compound & case & theory & remark & quadrupole coupling C_Q of ²H [MHz] & field-gradient asymmetry η \\
\hline
a-GaZnO (Ga:Zn = 5:1) & H atom (neighbours Ga at 1.53 Å (which has 4 O); nearest O at 2.48 and 2.79 Å) at an O vacancy holding two H (charge 0; as two H on metals; the missing O was bonded to 3 Ga; nearest metals Ga at 1.9 Å, Ga at 2.1 Å, Ga at 2.6 Å, Ga at 3.0 Å and Ga at 3.4 Å) & LAK on r²SCAN geometries & such values missed their lab check, which had only other elements; a learned potential made the glass & 0.085 & 0.02 \\
amorphous In-Zn oxide (In:Zn = 1:5) & H atom (neighbours Zn at 1.71 Å (which has 3 O), Zn at 1.80 Å (2 O), Zn at 1.86 Å (3 O); nearest O at 2.71 and 2.73 Å) at an O vacancy holding two H (charge 0; as two H on metals; the missing O was bonded to 4 Zn; nearest metals Zn at 1.7 Å, Zn at 2.0 Å, Zn at 2.1 Å, Zn at 2.6 Å and In at 3.1 Å) & HSE06 on r²SCAN geometries & such values missed their lab check, which had only other elements; a learned potential made the glass & -0.043 & 0.70 \\